Computed values

Task: estimate the PBEsol+DMFT at 600 K with a fixed double counting, paramagnetic result for ZrTiCr2Ge2 [P4/nmm, no. 129].
Answer: paramagnet's gap by DMFT 0.0 eV, mass enhancement by DMFT 2.32, electronic heat capacity coefficient γ by DMFT, per formula unit 41.7 mJ/(mol K²), instantaneous local moment by DMFT 2.52 μB and lasting local moment by DMFT 1.47 μB

Q: What does r2SCAN+DMFT at 600 K with a fixed double counting, paramagnetic give for Co6PdPt [Fm-3m, no. 225] (double counting: fixed, bands: r2scan, kelvin: 600)?
A: The paramagnet's gap by DMFT is 0.0 eV, the paramagnet's largest lasting local moment along one axis by DMFT is 0.76 μB and the largest instantaneous local moment along one axis by DMFT is 1.60 μB.